Simulation summary

Within rev-vdW-DF2, OsCl₄ (osmium(IV) chloride) [Cmmm] ((001)-plane biaxial strain: +2%, cell clamped out of plane) is found to have a magnetic moment of 0.00 μB per atom. Zn₂PbHgS₃Se [Cm] (in the CdHgZn₂S₃Se lattice) was studied in r²SCAN, where its electron effective mass equals 0.23 electron masses. thortveitite-type scandium digermanate was studied in r²SCAN50, where its onset of strong absorption (10 per μm) equals 10.04 eV, its reflectance at 589 nm equals 6.118 %, its refractive index at 589 nm equals 1.657, its extinction coefficient at 589 nm equals 0.000, its refractive index at 193 nm equals 1.772 and its extinction coefficient at 193 nm equals 0.000. When it is measured, the refractive index is 1.847. Within PBEsol, PtMn₂Ti [P4/mmm] (spin spiral, turn angle 90°) is found to have a mean distance to the nearest neighbour of 2.649 Å.